Computed values

| crystal | case | theory | remark | +2/+1 CTL referenced to the 4H-SiC VBM [eV] |
|---|---|---|---|---|
| a C dangling bond (backed by three C, a C on a Si site of the top layer) with Sb in place of the C near the interface of SiO2 on the polar faces of 4H-SiC (model 4) | 1.1 Å into the 4H-SiC from interface 1, the Si face, (0001), of 4H-SiC against SiO2 | HISS | one site in one model; one charge is only metastable; the same calculation in HSE06 missed its lab check | -0.70 |